Computed values

With HSEsol, we obtain for Cr on Ga's site in wurtzite GaN (P63mc) (in its lowest form at each charge) (remark: not checked against measurements) a minimum principal component of the elastic dipole tensor for q = 0 (positive = expansive) of -1.3 eV, a second-largest principal component of the elastic dipole tensor for charge state 0 (positive if the defect expands the lattice) of 0.3 eV and a highest principal component of the elastic dipole tensor, P_max (charge state 0, positive for expansion of the host) of 5.3 eV.
With HSE06, we obtain for a Ti_Hf-F_O pair in HfO2 (No. 29) (most stable configuration of each charge state) (remark: the supercell may bias an open shell's anisotropy; not checked against measurements) a minimum eigenvalue of the elastic dipole tensor P(q = -1), electron chemical potential at the VBM (positive for a defect that expands the host) of 0.4 eV, an intermediate principal value of the elastic dipole tensor (positive = expansive) for charge state -1, Fermi level at the VBM of 3.9 eV and a most positive principal value of the elastic dipole tensor for charge state -1, Fermi level pinned at the VBM (positive for an expansive defect) of 7.7 eV.
With HSE06, we obtain for a Vac_Si-O_C pair in 4H-SiC (No. 186) (most stable configuration of each charge state) (remark: not checked against measurements) a minimum eigenvalue of the elastic dipole tensor P(q = +1), electron chemical potential at the VBM (positive for a defect that expands the host) of -4.7 eV, an intermediate principal value of the elastic dipole tensor (positive = expansive) for charge state +1, Fermi level at the VBM of -1.3 eV and a most positive principal value of the elastic dipole tensor for charge state +1, Fermi level pinned at the VBM (positive for an expansive defect) of 9.0 eV.
Calculations on Sc on Al's site in wurtzite AlN (P63mc) (in its lowest form at each charge) with DD-r2SCAN (remark: not checked against measurements) yield a minimum principal component of the elastic dipole tensor for q = 0 (positive = expansive) of 6.8 eV, a second-largest principal component of the elastic dipole tensor for charge state 0 (positive if the defect expands the lattice) of 11.5 eV and a highest principal component of the elastic dipole tensor, P_max (charge state 0, positive for expansion of the host) of 11.5 eV.
With r2SCAN, we obtain for P_Al in corundum (Al2O3) (most stable configuration of each charge state) (remark: not checked against measurements) a minimum principal component of the elastic dipole tensor for q = 0 (positive = expansive) of 8.3 eV, a second-largest principal component of the elastic dipole tensor for charge state 0 (positive if the defect expands the lattice) of 8.3 eV and a highest principal component of the elastic dipole tensor, P_max (charge state 0, positive for expansion of the host) of 18.5 eV.
With HSE06, we obtain for a F_i-As_Si pair in Si (most stable configuration of each charge state) (remark: the pair may not be bound) a minimum eigenvalue of the elastic dipole tensor P(q = +2), electron chemical potential at the VBM (positive for a defect that expands the host) of 5.6 eV, an intermediate principal value of the elastic dipole tensor (positive = expansive) for charge state +2, Fermi level at the VBM of 5.8 eV and a most positive principal value of the elastic dipole tensor for charge state +2, Fermi level pinned at the VBM (positive for an expansive defect) of 17.9 eV.